| compound | space group | method | energy of mixing from BN and AlN in the F-43m structure [meV/atom] |
|---|---|---|---|
| Al<sub>3</sub>BN<sub>4</sub> | P-43m, no. 215 | TPSS | 216.3 |